Computed values

crystal; space group; system; theory; result; experiment
antifluorite sodium telluride; -; -; PBEsol on HSE06 bands+SOC; directionally averaged electron mobility at 300 K 132.2 cm2/V·s; -
rocksalt barium selenide; Fm-3m; external pressure of 4 GPa; PBEsol on HSE06 bands+SOC; directionally averaged electron mobility at 300 K 54.20 cm2/V·s; -
Zn2STe; P3m1; -; PBEsol on HSE06 bands+SOC; "directionally averaged electron mobility at 300 K 441.6 cm2/V·s; μ_e in the basal plane at 300 K 421.9 cm2/V·s; 300 K electron mobility along the crystallographic c-axis 481.0 cm2/V·s; directionally averaged electron mobility in the plane of the applied strain at T = 300 K 421.9 cm2/V·s; electron mobility μ_⊥ (perpendicular to the strained plane, T = 300 K) 481.0 cm2/V·s; hole mobility at 300 K averaged over x, y and z 153.5 cm2/V·s"; -
zincblende zinc sulfide; F-43m; external pressure of 6 GPa; PBEsol on HSE06 bands+SOC; "directionally averaged electron mobility at 300 K 500.3 cm2/V·s; hole mobility at 300 K averaged over x, y and z 61.03 cm2/V·s"; "ZnS (sphalerite, F-43m) at ambient pressure: electron mobility = 180 cm²/(V s) (298 K); ZnS (β, zincblende, F-43m) at ambient pressure: hole mobility = 10 cm²/(V s)"
InN2Sc; R-3m; (10-10) in-plane biaxial strain of -2.4%; PBEsol on HSE06 bands+SOC; "directionally averaged electron mobility at 300 K 123.2 cm2/V·s; directionally averaged electron mobility in the plane of the applied strain at T = 300 K 133.2 cm2/V·s; electron mobility μ_⊥ (perpendicular to the strained plane, T = 300 K) 103.1 cm2/V·s; hole mobility at 300 K averaged over x, y and z 184.2 cm2/V·s; mean in-plane hole mobility at 300 K (plane of strain) 214.2 cm2/V·s; hole mobility perpendicular to the strained plane at 300 K 124.3 cm2/V·s"; -
Cd2SSe; P-4m2; (001) in-plane biaxial strain of -0.8%; PBEsol on HSE06 bands+SOC; "directionally averaged electron mobility at 300 K 538.7 cm2/V·s; directionally averaged electron mobility in the plane of the applied strain at T = 300 K 544.6 cm2/V·s; electron mobility μ_⊥ (perpendicular to the strained plane, T = 300 K) 527.0 cm2/V·s; hole mobility at 300 K averaged over x, y and z 49.51 cm2/V·s; mean in-plane hole mobility at 300 K (plane of strain) 55.59 cm2/V·s; hole mobility perpendicular to the strained plane at 300 K 37.35 cm2/V·s"; -
wurtzite indium nitride; -; -; PBEsol on HSE06 bands+SOC; "directionally averaged electron mobility at 300 K 4976 cm2/V·s; μ_e in the basal plane at 300 K 5190 cm2/V·s; 300 K electron mobility along the crystallographic c-axis 4547 cm2/V·s; electron mobility parallel to the applied stress at 300 K 5190 cm2/V·s; average electron mobility perpendicular to the stress at 300 K 4869 cm2/V·s; hole mobility at 300 K averaged over x, y and z 51.74 cm2/V·s"; electron mobility = 3200 cm²/(V s) (wurtzite), electron mobility = 3200 cm²/(V s) (wurtzite, 298 K, low doping), hole mobility = 30 cm²/(V s) (wurtzite, 300 K)
rocksalt barium telluride; -; external pressure of 3 GPa; PBEsol on HSE06 bands+SOC; "directionally averaged electron mobility at 300 K 75.91 cm2/V·s; hole mobility at 300 K averaged over x, y and z 56.58 cm2/V·s"; -
zincblende boron arsenide; -; uniaxial strain ε = +0.8% along [001]; PBEsol on HSE06 bands+SOC; "directionally averaged electron mobility at 300 K 1588 cm2/V·s; electron mobility parallel to the applied stress at 300 K 2200 cm2/V·s; average electron mobility perpendicular to the stress at 300 K 1282 cm2/V·s; hole mobility at 300 K averaged over x, y and z 3088 cm2/V·s; μ_p (∥ stress, 300 K) 3162 cm2/V·s; μ_p (⊥ stress, avg., 300 K) 3051 cm2/V·s"; -
rutile SnO2; P42/mnm; -3% biaxial strain in the (001) plane; PBEsol on HSE06 bands+SOC; "directionally averaged electron mobility at 300 K 290.3 cm2/V·s; directionally averaged electron mobility in the plane of the applied strain at T = 300 K 245.6 cm2/V·s; electron mobility μ_⊥ (perpendicular to the strained plane, T = 300 K) 379.6 cm2/V·s"; unstrained SnO2 (P42/mnm): electron mobility = 240 cm²/(V s) (approximate)
zinc-blende GaAs; F-43m; +3% biaxial strain in the (001) plane; PBEsol on HSE06 bands+SOC; "directionally averaged electron mobility at 300 K 11420 cm2/V·s; directionally averaged electron mobility in the plane of the applied strain at T = 300 K 10850 cm2/V·s; electron mobility μ_⊥ (perpendicular to the strained plane, T = 300 K) 12570 cm2/V·s; hole mobility at 300 K averaged over x, y and z 1283 cm2/V·s; mean in-plane hole mobility at 300 K (plane of strain) 796.2 cm2/V·s; hole mobility perpendicular to the strained plane at 300 K 2256 cm2/V·s"; unstrained GaAs (F-43m): electron mobility = 8800 cm²/(V s) (low-field), hole mobility = 400 cm²/(V s) (bulk)
rocksalt calcium sulfide; Fm-3m; -; PBEsol on HSE06 bands+SOC; directionally averaged electron mobility at 300 K 80.79 cm2/V·s; -